DFT results

PBEsol run on MnGaAlS4, 2D sheet (remark: not the ground state) finished: density of states within about 0.2 eV of the Fermi level = 0.253 states/eV per atom, spin polarisation near the Fermi level = 21.02 %, largest spin moment on one atom = 3.951 μB
HSE06 run on HfSn3O8 in Immm finished: theoretical band gap = 3.15 eV
PBE run on TiSn2SiO8 in C2/m finished: formation energy = -2.15 eV per atom
PBE run on Ba2CaTi3O9 in No. 123, +1.5% biaxial strain in the (001) plane finished: strain normal to the (001) plane = -0.976 %
LDA run on MnFePd3Ni3 in P4mm (remark: doubtful: it includes the strain energy of another functional's geometry) finished: formation energy = -0.01 eV per atom
MEAM (force field) run on MnFe2Ni in P4/mmm finished: volume = 11.8 Å³ per atom
PBEsol run on ordered Al0.2Sc0.8N in No. 87 finished: shear modulus (Hill average) = 161.7 GPa, Young's modulus (Hill average) = 388.9 GPa, elastic constant C11 = 422.4 GPa, elastic constant C12 = 119.7 GPa, elastic constant C13 = 116.7 GPa
PET-OMat-S (machine-learned potential) run on MgLuIn3Ga3 in No. 115 finished: formation energy = -0.19 eV per atom
PBE run on Ge2SbAsS5 in P3m1 finished: hole mass (harmonic mean over directions) = 0.981 m_e
PBE run on Au2Ni3Sb2 in Cm finished: formation energy = -0.09 eV per atom
r2SCAN run on Ag2In in No. 194, at 10 GPa (remark: doubtful) finished: lattice constant c = 5.601 Å
LDA run on MgSn3O4 in No. 99 finished: electron effective mass = 0.42 electron masses